DFT-r2SCAN run on LiCrS2 (P-3m1, trigonal), for T = 600 K finished: lattice component of thermal conductivity (κl) = 4.4 W/mK, kL (no isotope scattering) = 4.5 W/mK, lattice thermal conductivity at a crystallite size of 100 nm = 3.8 W/mK, phononic thermal diffusivity = 1.7 mm²/s, isochoric heat capacity Cv = 2.54 MJ/(m³ K), heat-capacity-weighted mean anharmonic linewidth relative to frequency (%) = 5.9